Calculated properties

formula  symmetry  system  method  E$_{vac}$ − E$_{CBM}$ [eV]
CoMoSi  F$\bar{4}$3m  (110) slab, 7.8 Å film  DFT-PBE  4.72